{"compound": "YbZnPb", "space_group": "P63mc", "system": "(10-10) surface, 12.2 Å film", "method": "GAM", "remark": "4f levels left out", "calculated band gap [eV]": 0.00}
{"compound": "AlIrF6", "space_group": "R-3, rhombohedral", "system": "neutral point defect V_{Al}, supercell size: 32 atoms", "method": "PBEsol", "total spin moment ms of the cell [μ_B]": 3, "largest local magnetic moment (spin contribution) [μ_B]": 0.469}
{"compound": "Mo3Nb3CN5", "space_group": "P3m1, trigonal", "system": "neutral point defect V_{N} (site 5 of 5), 48 atoms per supercell, pure elements as reference", "method": "PET-MAD-S 1.6 (machine-learned potential)", "ΔEf [eV]": 0.86}
{"compound": "BiSrNa", "space_group": "P-62m, hexagonal", "method": "PBEsol", "Hill shear modulus [GPa]": 20.62, "VRH Young's modulus [GPa]": 49.69, "stiffness matrix element C11 [GPa]": 50.32, "stiffness matrix element C12 [GPa]": 12.97, "stiffness matrix element C13 [GPa]": 16.80}
{"compound": "ZrNiCuAl", "space_group": "F-43m", "system": "(110) surface, 8.6 Å film", "method": "PBEsol", "density of states within about 0.2 eV of the Fermi energy [states/eV per atom]": 0.659}
{"compound": "AuSrSi", "space_group": "P-6m2, hexagonal", "system": "point defect Pb_{Si}, 1 in every 8 substituted", "method": "r2SCAN+SOC", "density of states within about 0.4 eV of the Fermi energy [states/eV per atom]": 0.473}
{"compound": "Ga6In2As5Sb3", "space_group": "P3m1, trigonal", "system": "point defect Sn_{Sb} (next to 1 Ga and 3 In), 1 in every 9 substituted", "method": "vdW-DF-C09", "remark": "doubtful: it includes the strain energy of another functional's geometry", "ΔE_sub [eV]": 0.28}
{"compound": "RhLaSi3", "space_group": "I4mm, tetragonal", "system": "neutral point defect V_{La}, supercell size: 25 atoms", "method": "PBEsol", "density of states within about 0.4 eV of the Fermi energy [states/eV per atom]": 0.349}